Simulation summary

Task: estimate the PBE result for AgCuGe2 (P-3m1, No. 164).
Answer: formation energy from the elements 0.14 eV per atom

Task: estimate the LDA result for PtCu2 (I4/mmm, No. 139) (remark: doubtful: it includes the strain energy of another functional's geometry).
Answer: formation energy from the elements -0.08 eV per atom

Q: What does PBE give for RhCuAl2 (Fm-3m, No. 225)?
A: The formation energy from the elements is -0.61 eV per atom.

Q: What does optB88-vdW give for AgSn3 (P-6m2, No. 187)?
A: The formation energy from the elements is 0.10 eV per atom.

Task: estimate the PBE result for RuRhAl2 (P4/mmm, No. 123) (1/1 superlattice).
Answer: formation energy from the elements -0.89 eV per atom

Q: What does optB88-vdW give for YPd2Sn (Fm-3m)?
A: The formation energy from the elements is -0.81 eV per atom.

Q: What does r2SCAN give for ScCuS2 (P3m1, No. 156)?
A: The formation energy from the elements is -1.51 eV per atom.

Q: What does PBEsol give for CdIn (Fd-3m, No. 227)?
A: The formation energy from the elements is 0.07 eV per atom.

Q: What does PBE give for WSiC2 (P3m1, No. 156)?
A: The formation energy from the elements is 0.28 eV per atom.

Task: estimate the PBEsol result for NbRuRhAl (P4mm, No. 99).
Answer: formation energy from the elements -0.62 eV per atom

Q: What does revTPSS give for ordered HgS0.5Se0.5 (P3m1, No. 156) (remark: doubtful: it includes the strain energy of another functional's geometry)?
A: The formation energy from the elements is -0.10 eV per atom.